DFT results

Crystal  Symmetry  Case  Method  Remark  Interatomic distance of the most elongated Fe-Al neighbor pair at 17.5% strain in tension [angstrom]  Interatomic distance of the most elongated Fe-Al neighbor pair at 20% strain in tension [angstrom]  Interatomic distance of the most elongated Fe-Al neighbor pair at 22.5% strain in tension [angstrom]  Interatomic distance of the most elongated Fe-Al neighbor pair at 25% strain in tension [angstrom]  Interatomic distance of the most elongated Fe-Al neighbor pair at 27.5% strain in tension [angstrom]  Interatomic distance of the most elongated Fe-Al neighbor pair at 30% strain in tension [angstrom]
Al1 Fe1  Pm-3m, no. 221  [111] tensile deformation with full transverse and shear relaxation  r2SCAN  a lower, probably false magnetic state was set aside; run without spin, though a magnetic state lies lower at the highest stress; past the first instability in r2SCAN  2.890  2.951  3.013  3.074  3.136  3.197